formula  space group  system  functional  result
hexagonal MgBaPH  P63mc  (0001) plane strained biaxially by -3%, remaining dimensions unchanged  PET-OMAD-S+D3(BJ) (machine-learned potential)  energy relative to the unstrained structure 16.46 meV/atom; direction-averaged in-plane stress σip (positive for tension) -4.458 GPa
alpha-gallium(III) nitride  -  sheared by +6.75% between the [1-100] and [11-20] axes  DFT (LDA)  energy relative to the unstrained structure 17.47 meV/atom; τ 7.431 GPa
tetragonal GeSi5  I-4m2  uniaxial [001] strain of -0.8%  DFT (r2SCAN)  energy relative to the unstrained structure 0.548 meV/atom; applied uniaxial stress (σ > 0 for tension) -1.039 GPa
tetragonal digallium tritelluride (Ga2Te3)  I41md  under biaxial strain of -1.5% in the (001) plane  optPBE-vdW  energy relative to the unstrained structure 2.995 meV/atom; direction-averaged in-plane stress σip (positive for tension) -0.854 GPa
K2Li2TiSe4  C222  +0.75% shear strain between [100] and [001]  DFT (r2SCAN)  energy relative to the unstrained structure 0.060 meV/atom; τ 0.095 GPa
rhombohedral Zn3Cd4S5Te2  R3m  under biaxial strain of +1% in the (0001) plane  r2SCAN+rVV10  energy relative to the unstrained structure 1.451 meV/atom; direction-averaged in-plane stress σip (positive for tension) 0.934 GPa
tetragonal Sn2YMg  P4/mmm  sheared by +0.75% between the [001] and [110] axes  PET-OMat-S (machine-learned potential)  energy relative to the unstrained structure 0.110 meV/atom; τ 0.183 GPa
SnSSe  I41md  +1.5% uniaxial strain along [110]  PET-MAD-S 1.6 (machine-learned potential)  energy relative to the unstrained structure 0.713 meV/atom; applied uniaxial stress (σ > 0 for tension) 0.635 GPa
orthorhombic AlB2PAs2  Imm2  uniaxial [010] strain of +3.6%  DFT-PBEsol  energy relative to the unstrained structure 12.68 meV/atom; applied uniaxial stress (σ > 0 for tension) 7.123 GPa
rocksalt sodium fluoride  Fm-3m  under biaxial strain of -3% in the (111) plane  PET-OMat-S+D3(BJ) (machine-learned potential)  energy relative to the unstrained structure 6.999 meV/atom; direction-averaged in-plane stress σip (positive for tension) -3.221 GPa
Cd3ZnO4  Pm  +1.8% shear strain between [001] and [010]  DFT (r2SCAN)  energy relative to the unstrained structure 0.279 meV/atom; τ 0.331 GPa
YAgSn2S4  P2/m  +1% uniaxial strain along [001]  PET-OMat-S (machine-learned potential)  energy relative to the unstrained structure 0.542 meV/atom; applied uniaxial stress (σ > 0 for tension) 0.785 GPa